Compound, Space group, Theory, Result
SrZnSn(PO4)2, P-1, DFT (r2SCAN), bulk modulus 42 GPa
Sc₃Cu₈, "C2/m, no. 12", DFT (r2SCAN), shortest Cu–Cu distance 2.61 angstrom; closest Sc–Cu contact distance 2.66 angstrom
C₁₂H₁₉Cl₃N₂O, "P1, no. 1", hybrid DFT (HSE06), calculated smallest valence-to-conduction band separation at the same k-point 4.64 eV; calculated fundamental gap including spin–orbit effects 4.63 eV
Sr₃Fe₂O₅Br₂, "I4/mmm, no. 139", r2SCAN+U+rVV10, conduction-band effective mass 30.00 m₀
VRuRh₄, "Cmmm, no. 65", DFT (r2SCAN), "ε″ (interband, 0.5 eV) 154; ε″ (interband, 0.75 eV) 105; ε″ (interband, 1 eV) 92; ε″ (interband, 1.25 eV) 90; ε″ (interband, 1.5 eV) 72; ε″ (interband, 2 eV) 43"
K3Cu3Ta2Se8, C2/c, r2SCAN+rVV10, electron effective mass along b 2.7 m₀; me* at 8° from the (100) plane normal 2.8 m₀; electron effective mass in a direction tilted 8 degrees from the c axis 11 m₀
LaBiO2Br2, P4mm, r2SCAN+rVV10 shifted to the HSE06 gap, direct-transition absorption onset at α = 1 × 10⁴ cm⁻¹ 3.50 eV; calculated absorption threshold measured from the band-gap energy 0.49 eV; direct-transition absorption onset at α = 10 × 10⁴ cm⁻¹ 4.52 eV; absorption coefficient at 589 nm from direct transitions 0.00 per μm; photovoltaic efficiency limit of a 0.5 μm film from direct optical transitions 1.2 %
Sc₇Ru₂Se₂, "Imm2, no. 44", DFT (r2SCAN), magnetisation μ0M 0.026 T; spin polarization of the density of states at the Fermi level -26 %